Simulation summary

Q: What does MACE-MPA-0+D3(BJ) (machine-learned potential) give for Zn2Cd2Te3Se in R3m, no. 160?
A: The formation energy from the elements is -0.38 eV per atom.

Q: What does SevenNet-0+D3(BJ) (machine-learned potential) give for a nanosheet of GaInSSe in R3m, no. 160 (1-layer-thick film)?
A: The formation energy from the elements is -0.52 eV per atom.